Computed values

At the non-SCC DFTB+LJ (tight binding) level, BN in P-6m2 (remark: doubtful: it includes the strain energy of another functional's geometry) shows a relative total energy (P63/mmc phase taken as zero) of 3433 meV per atom.